According to PBEsol on r2SCAN geometries, interstitial Sb in amorphous Ti42C17N41 (relaxed from the largest voids, mean over sites) (remark: not checked against measurements; a learned potential made the glass) has a solution energy referenced to bulk Sb of 1.10 eV. According to r2SCAN+rVV10 on rescaled r2SCAN geometries, F at an interstitial site in cobalt aluminide (Pm-3m) (most stable site, F next to 2 Al and 2 Co, F taken from F2 gas) (remark: not checked against measurements; run without spin, though r2SCAN would give the crystal moments) has an E_sol (no ZPE) of 1.38 eV and an E_sol incl. r2SCAN ZPE of 1.42 eV. At the DD-PBE0 on r2SCAN geometries level, interstitial Ir in amorphous HfSiO4 (charge +1, Fermi level at mid-gap, mean over cells' lowest sites) (remark: not checked against measurements; a learned potential made the glass) shows a dissolution energy with respect to a free Ir atom of -3.23 eV. According to optB86b-vdW on r2SCAN geometries, Si at an interstitial site in tantalum hemicarbide (P-3m1) (remark: not checked against measurements; it pushes an atom of C off its site) has a solution energy of Si relative to bulk Si of 3.58 eV. At the HSE06 on r2SCAN geometries level, an extra Cu atom in amorphous sp²-bonded BN (charge -1, Fermi level at mid-gap, mean over cells' lowest sites) (remark: not checked against measurements; the glass is a bond-switching model; the glass settled further in some cells) shows a dissolution energy with respect to a free Cu atom of -1.49 eV. According to HSE06 on r2SCAN geometries, one La atom inserted into an a-C:H network containing 36% hydrogen (charge +1, Fermi level at mid-gap, mean over cells' lowest sites) (remark: not checked against measurements; the glass is a bond-switching model; the glass settled further in some cells) has a dissolution energy with respect to a free La atom of -3.09 eV. At the rev-vdW-DF2 on r2SCAN+rVV10 geometries level, one CO molecule in organosilicate glass (SiCOH) with one methyl group to three Si (modelled as Si30C10O55H30) (at one cell's lowest site, centred 2.58 Å from the nearest atom of the undisturbed glass, closest contact C to H 2.69 Å) (remark: not checked against measurements; the glass is a bond-switching model) shows a binding energy of the dissolved species in the host (free gas as zero, negative if bound) of -0.21 eV. At the PBEsol on r2SCAN geometries level, substitutional Si on the Nb site in niobium nitride (P-6m2) (remark: not checked against measurements) shows a defect formation energy of dissolved Si, chemical potentials fixed by bulk Si and bulk Nb of 3.87 eV. At the HSE06 on r2SCAN geometries level, an extra Zn atom in organosilicate glass (SiCOH) with one methyl group to three Si (charge +1, Fermi level at mid-gap, mean over cells' lowest sites) (remark: not checked against measurements; the glass is a bond-switching model) shows a dissolution energy with respect to a free Zn atom of 0.97 eV. At the PBEsol on r2SCAN geometries level, interstitial K in amorphous TiO2 (charge +1, Fermi level at mid-gap, mean over cells' lowest sites) (remark: not checked against measurements; a learned potential made the glass) shows a solution energy referenced to bulk K of -3.13 eV and a dissolution energy with respect to a free K atom of -4.06 eV. At the optB86b-vdW on r2SCAN geometries level, substitutional Zn on the Ta site in tantalum carbide (Fm-3m) (rich limits set by the pure elements or spontaneous vacancies, ignoring other compounds) (remark: not checked against measurements) shows a heat of solution of bulk zinc at the Ta-rich limit of 2.86 eV and a heat of solution of bulk zinc at the C-rich limit of 2.26 eV. According to RPBE on r2SCAN geometries, interstitial Zn in amorphous WN (relaxed from the largest voids, mean over sites) (remark: not checked against measurements; a learned potential made the glass; the glass settled further at some sites) has a solution energy referenced to bulk Zn of 1.26 eV.